With HSE06 hybrid DFT, we obtain for Nb substituting for W in Pb2CoWO6 (C2/m) (1 in 4) (remark: not the ground state) a calculated widest gap near the Fermi level of 2.358 eV, a calculated gap between filled and empty levels of 0.000 eV, a net spin moment of the cell of 13 μB and a largest spin moment on one atom of 2.876 μB.
With BEEF-vdW, we obtain for the (001) surface of Ir8Pd (I4/mmm) (5.7 Å film) (remark: doubtful) a density of states within about 0.2 eV of the Fermi level of 1.456 states/eV per atom.
With WC, we obtain for a (11-20)-oriented ZrCuAl surface (P-6m2) (8.4 Å film) (remark: doubtful: it includes the strain energy of another functional's geometry) a surface energy of 2.1 J/m².
With GGA-PBEsol, we obtain for a neutral native Lu interstitial in LuF3 (Pm-3m) (32-atom cell) a net spin moment of the cell of 1 μB.
Calculations on a (110)-oriented Pd2AgSb surface (Fm-3m) (4.6 Å film) with mBEEF yield a calculated band gap of 0.0 eV.
Calculations on a (100) film of SrIn2Bi (about 10 Å thick (on the ordered crystal's own axes), with Ga for the outermost In) with r2SCAN meta-GGA yield a density of states within about 0.2 eV of the Fermi level of 0.335 states/eV per atom.
Calculations on a neutral Pt-on-Sb antisite in LiMgPtSb (F-43m) (32-atom cell, from the pure elements) with SevenNet-0 (machine-learned potential) yield a formation energy of -0.2 eV.
With BEEF-vdW, we obtain for Ta substituting for Ti in δ′-Ti2N (I41/amd) (1 in 20) (remark: doubtful: it includes the strain energy of another functional's geometry) a substitution energy of 0.7 eV.
With PET-MAD-S 1.6 (machine-learned potential), we obtain for CsKCd2P2 (P-3m1) a formation energy of -0.5 eV per atom.
Calculations on Si substituting for Ge (site 1 of 2) in UCo2Ge2 (Cmmm) (1 in 12) with GGA-PBEsol yield a density of states within about 0.4 eV of the Fermi level of 1.629 states/eV per atom, a spin polarisation near the Fermi level of 9.66 %, a net spin moment of the cell of 8.06 μB and a largest spin moment on one atom of 1.441 μB.
Calculations on LaPt3Sb (I4mm) with PET-OMat-S (machine-learned potential) yield an elastic constant C44 of 37.86 GPa, a Poisson's ratio (Hill average) of 0.371, a longitudinal speed of sound in a polycrystal of 3.570 km/s, a transverse speed of sound in a polycrystal of 1.619 km/s and an elastic Debye temperature of 195.9 K.
Calculations on a (0001)-oriented TaRh3 surface (P6_3/mmc) (19.9 Å film) with r2SCAN+D3(BJ) yield a density of states within about 0.2 eV of the Fermi level of 0.679 states/eV per atom.
With r2SCAN+D3(BJ), we obtain for Al substituting for Zn (site 2 of 2) in MgCdZnSe3 (P3m1) (1 in 6) (remark: doubtful: the moment doesn't fit the electron count, so bands are partly filled on this k-mesh) a net spin moment of the cell of 0.548 μB and a largest spin moment on one atom of 0.037 μB.
Calculations on a (110)-oriented LiTlZnSe2 surface (C2/m) (11.6 Å film) with SG4 (remark: doubtful: it includes the strain energy of another functional's geometry) yield a surface energy of 0.4 J/m².
Calculations on a (010)-oriented K2AgVS4 surface (Fddd) (6.4 Å film) with HSE06 hybrid DFT yield a calculated smallest direct gap of 2.400 eV.
Calculations on a neutral Ga-on-As antisite (site 1 of 6) in In6GaPAs6 (R3m) (42-atom cell) with r2SCAN meta-GGA yield a mean outward shift of the defect site's first shell of neighbours of -0.006 Å and a largest shift of a host atom of 0.068 Å.
Calculations on a neutral Sn-on-Pt antisite in TaSn2Pt2Se10 (P-3m1) (45-atom cell, from the pure elements) with rVV10 yield a formation energy of 0.0 eV.
Calculations on TiCuGa (P-62m) with HSE06 hybrid DFT yield a density of states within about 0.4 eV of the Fermi level of 0.338 states/eV per atom.
Calculations on Ti3Sn (Pm-3m) with SG4 yield a density of states within about 0.4 eV of the Fermi level of 1.469 states/eV per atom.
With HISS, we obtain for wurtz-stannite Cu2HgSiS4 a calculated widest gap near the Fermi level of 2.284 eV and a calculated gap between filled and empty levels of 2.284 eV.
With MACE-MPA-0 (machine-learned potential), we obtain for YSiO (R-3m) a bulk modulus of 100 GPa.
Calculations on a neutral Pd-on-Pt antisite in Sc5PtPd2 (Fmmm) (32-atom cell, from the pure elements) with r2SCAN+SOC (remark: doubtful: it includes the strain energy of another functional's geometry) yield a formation energy of 1.2 eV.
Calculations on NaICl2 (P6_3/mmc) with HSEsol yield a calculated band gap of 2.5 eV.
With MS0, we obtain for a (100)-oriented ordered InP0.2As0.8 surface (Imm2) (6.4 Å film) an ionization energy of 5.1 eV.